Q: What does harmonic transition-state theory on r2SCAN+rVV10//rev-vdW-DF2 give for the surface reaction CH₂C* + O* ⟶ CHC* + OH* on the Cu(111) slab (remark: the same calculation in rev-vdW-DF2 missed its lab check on barriers)?
A: The log10 of the forward rate coefficient in s⁻¹ per surface site at 200 °C, for unit coverages of the reactants is 5.6, the log10 of the forward rate coefficient in s⁻¹ per surface site at 300 °C, for unit coverages of the reactants is 6.9, the log10 of the forward rate coefficient in s⁻¹ per surface site at 400 °C, for unit coverages of the reactants is 7.8 and the log10 of the reverse rate constant in s⁻¹ at 300 °C, per site at unit coverages is 3.0.

Q: What does harmonic transition-state theory on optB88-vdW//rev-vdW-DF2 give for TaNF₄* → TaNF₃* + F* on the N-terminated ε-TaN(101̄1) surface (remark: the same calculation in rev-vdW-DF2 missed its lab check on barriers)?
A: The log10 kf(200 °C) in s⁻¹ is 10.2, the log10 kf(300 °C) in s⁻¹ is 10.7, the log10 kf(400 °C) in s⁻¹ is 11.0 and the log10 of the reverse rate constant in s⁻¹ at 300 °C, per site at unit coverages is 1.0.